Simulation summary

When RuAsTe [P2₁/c] (temperature: 300) is calculated with Boltzmann equation in PET-MAD, on a structure that the potential relaxed and DFT didn't, the average κL at 300 K (MLIP, BTE) is 19.66 W m-1 K-1, the lattice thermal conductivity along the most conductive direction at 300 K from the Boltzmann transport equation with a machine-learned potential is 20.31 W m-1 K-1, the LTC in the most thermally resistive direction at 300 K from the phonon Boltzmann equation with MLIP force constants is 18.36 W m-1 K-1, the max-to-min anisotropy ratio of the phonon thermal conductivity at 300 K from BTE calculations with a machine-learned force field is 1.11, the κL,avg (300 K, isotopically pure, BTE, MLIP) is 21.27 W m-1 K-1 and the mean relative phonon linewidth at 300 K (BTE, machine-learning potential) is 0.25 %.
When SrAlSi [P6̄m2] is calculated with DFT-r2SCAN, the formation energy from the elements is -0.47 eV/atom.
We ran DFT-r2SCAN on Ti₃Zn₂Ga [Cmmm] and found that its ωp,mid/ωp,max (principal values) is 0.92, its solar-weighted absorptance of a planar surface is 45 %, its visible light transmittance of a film 200 nm thick is 0.00 %, its −ε1/ε2 at 555 nm is 0.02, its 555 nm reflectivity is 52 % and its absolute reflectance anisotropy between polarizations at 555 nm is 7 points.
We ran DFT-HSE06 on TlBSe₃ [Cc] and found that its calculated bandgap energy is 1.56 eV.
We ran r2SCAN+rVV10 with independent particles and HSE06's gap, where absorption reaches 1 per μm on K2AgRhCl6 [P-3m1] (remark: by direct transitions alone, 0.29 eV above the indirect gap) and found that its absorption onset (α = 1 μm⁻¹) is 3.12 eV.
When Gd₇Pt₂Te₂ [Imm2] is calculated with DFT-r2SCAN, the theoretical density is 9.30 g cm⁻³, the ΔE vs. competing phases is 6 meV/atom, the cohesive energy per atom is 5.10 eV/atom and the DOS(EF) is 0.61 per eV per atom.
When the (10-11) surface of Dy [P63/mmc] is calculated with r2SCAN+rVV10, the surface energy σ is 1.29 J/m².
When Ni₂V₄O₉ [Cc] is calculated with r2SCAN+U, the calculated smallest direct gap is 0.46 eV.
We ran DFT-r2SCAN on MnFeAl₄ [P4/mmm] and found that its shear modulus G is 91 GPa and its E is 215 GPa.
When zincblende BP [F4̄3m] is calculated with DFT-r2SCAN, the magnetic moment is 0.00 Bohr magnetons per atom.
We ran r2SCANh on Pb2Ti3O8 [P21/m] (remark: without LO-TO splitting) and found that its highest-frequency Γ mode without LO–TO splitting is 906 cm⁻¹.
We ran full matrix elements in PBEsol, on HSE06's bands on Cd₃BeSe₄ [P4̄3m] and found that its hole mobility calculated with full matrix elements is 26 cm² V⁻¹ s⁻¹.